Calculated properties

## hydroxylated α-quartz SiO₂(0001) (9.7 geminal OH/nm²), N atom (in C3H10N, which has no bond to the surface; bonded to 2 H and 2 C; donating 2 H bonds to O) of reacted HNEtMe (turned into C3H10N (with H from the slab, with no bond to the surface)), at a coverage of 0.70/nm²
r2SCAN+rVV10 results
remark: other products may be lower
smallest bonded N–H distance: 1.03 Å
d_max(N–H): 1.14 Å
smallest bonded N–C distance: 1.47 Å
d_max(N–C): 1.48 Å
shortest donated H···O hydrogen-bond length: 1.36 Å
vertical position with respect to the top non-H surface atom prior to adsorption: 1.8 Å

## β-Si₃N₄(0001) termination carrying 6.0 NH₂ + 6.0 NH per nm², surface N atom (bonded to 2 H and Si, and to Hf of the adsorbate; 0.1 Å above the adsorbate-free surface's top heavy atom) beside the adsorbed product of the step N-Hf(NH2)(NMe2)2* + NH3 → N-Hf(NH2)2(NMe2)* + HNMe2 (earlier: Hf(NMe2)4 binds at N-H and loses NMe2 as HNMe2, then NH3 replaces the grafted group's NMe2 with NH2, releasing HNMe2), at a coverage of 0.67/nm²
r2SCAN+rVV10 results
remark: the product may have lower forms
smallest bonded N–H distance: 1.01 Å
d_max(N–H): 1.02 Å
nitrogen–silicon bond length: 1.76 Å
bond length between surface N and adsorbate Hf: 2.52 Å